DFT results

| Compound | Symmetry | System | Method | Remark | Orbital MR (B ⊥ I, Bλ = 100 T nm, three-axis average) [%] | Orbital MR (B ⊥ I, Bλ = 1000 T nm, three-axis average) [%] | Longitudinal orbital MR (three-axis average, field × mean free path = 100 T nm) [%] | Longitudinal orbital MR (three-axis average, field × mean free path = 1000 T nm) [%] |
|---|---|---|---|---|---|---|---|---|
| orthorhombic IrSn4 | Ccce, orthorhombic | structure optimized with r2SCAN, axes chosen so that b > a > c | HSE06 + Boltzmann transport with a constant mean free path | not checked against measurements | 2.9 | 57 | 1.5 | 22 |
| 9R Li | R-3m | r2SCAN structure | r²SCAN + Boltzmann transport with a constant mean free path | not checked against measurements | 0.91 | 14 | 0.056 | 1.2 |
| YSn2 | Cmcm | r2SCAN structure, axes c < a < b | r²SCAN + Boltzmann transport with a constant mean free path | not checked against measurements | 1.9 | 44 | 1.1 | 22 |
| TlTe | I4/mcm | r2SCAN structure | PBEsol + Boltzmann transport with a constant mean free path | not checked against measurements; without dispersion, so weakly bound layers or chains may lie too far apart | 4.8 | 77 | 2.5 | 22 |
| tetragonal ScCu2Si2 | I4/mmm, tetragonal | relaxed using the r2SCAN functional | PBEsol + Boltzmann transport with a constant mean free path | not checked against measurements | 0.61 | 21 | 0.28 | 9.8 |
| tetragonal Au2Be | I4/mmm, tetragonal | relaxed using the r2SCAN functional | r²SCAN + spin-orbit coupling + Boltzmann transport with a constant mean free path | not checked against measurements | 1.1 | 29 | 0.45 | 9.1 |
| cubic Li2AgSn | F-43m, cubic | relaxed using the r2SCAN functional | PBEsol + Boltzmann transport with a constant mean free path | not checked against measurements | 0.65 | 22 | 0.61 | 18 |
| rock-salt LuTe | - | relaxed using the r2SCAN functional | r²SCAN + Boltzmann transport with a constant mean free path | not checked against measurements; without dispersion, so weakly bound layers or chains may lie too far apart; the lattice has imaginary phonons at 295 K in one or more functionals | 0.81 | 14 | 0.46 | 3.2 |
| NbSn2 | Fddd | r2SCAN structure, axes a < b < c | r²SCAN + Boltzmann transport with a constant mean free path | not checked against measurements | 4.6 | 95 | 1.8 | 25 |
| Ca5Au2 | C2/c | r2SCAN structure, axes b < c < a | PBEsol + Boltzmann transport with a constant mean free path | not checked against measurements | 4.4 | 90 | 2.9 | 46 |
| cubic La3Pt3Bi4 | I-43d, cubic | relaxed using the r2SCAN functional | r²SCAN + Boltzmann transport with a constant mean free path | not checked against measurements; without dispersion, so weakly bound layers or chains may lie too far apart | 4.4 | 91 | 2.5 | 25 |
| YRuB2 | Pnma | r2SCAN structure, axes b < a < c | r²SCAN + Boltzmann transport with a constant mean free path | not checked against measurements | 2.1 | 65 | 1.1 | 20 |
| orthorhombic YIrGe2 | Immm, orthorhombic | r2SCAN-optimized geometry with lattice parameters a < b < c | PBEsol + Boltzmann transport with a constant mean free path | not checked against measurements | 2.5 | 55 | 1.1 | 21 |
| TiP-type ZrAs | P63/mmc | r2SCAN structure | r²SCAN + Boltzmann transport with a constant mean free path | not checked against measurements | 4.0 | 99 | 2.2 | 34 |
| trigonal Au3In2 | P-3m1, trigonal | relaxed using the r2SCAN functional | r²SCAN + spin-orbit coupling + Boltzmann transport with a constant mean free path | not checked against measurements; the lattice has imaginary phonons at 295 K in one or more functionals | 1.6 | 48 | 0.88 | 20 |
| antiperovskite Ni3InN | - | relaxed using the r2SCAN functional | r²SCAN + Boltzmann transport with a constant mean free path | not checked against measurements | 0.92 | 54 | 0.40 | 6.6 |
| Hf5CuPb3 | P63/mcm | r2SCAN structure | LAK + Boltzmann transport with a constant mean free path | not checked against measurements | 3.9 | 66 | 2.2 | 28 |
| Nb2InC MAX phase | - | relaxed using the r2SCAN functional | HSE06 + Boltzmann transport with a constant mean free path | not checked against measurements | 1.0 | 28 | 0.52 | 13 |
| orthorhombic Y3Pt2Ga9 | Immm, orthorhombic | r2SCAN-optimized geometry with lattice parameters a < b < c | PBEsol + Boltzmann transport with a constant mean free path | not checked against measurements | 2.2 | 53 | 0.96 | 18 |
| hexagonal LuAgPb | P-62m, hexagonal | relaxed using the r2SCAN functional | PBEsol + Boltzmann transport with a constant mean free path | not checked against measurements | 2.1 | 73 | 0.67 | 14 |
| orthorhombic Hf3P2 | Pnma, orthorhombic | r2SCAN-relaxed structure, b < c < a | LAK + Boltzmann transport with a constant mean free path | not checked against measurements | 2.8 | 55 | 1.0 | 16 |
| hcp Re | - | relaxed using the r2SCAN functional | PBEsol + Boltzmann transport with a constant mean free path | not checked against measurements; the lattice has imaginary phonons at 295 K in one or more functionals | 1.1 | 27 | 0.51 | 12 |
| orthorhombic NbRhSi | Pnma, orthorhombic | r2SCAN-relaxed structure, b < a < c | HSE06 + Boltzmann transport with a constant mean free path | not checked against measurements | 2.7 | 92 | 1.2 | 29 |
| orthorhombic TaPt2 | Cmcm, orthorhombic | r2SCAN-relaxed structure, c < b < a | PBEsol + Boltzmann transport with a constant mean free path | not checked against measurements | 0.52 | 25 | 0.27 | 8.9 |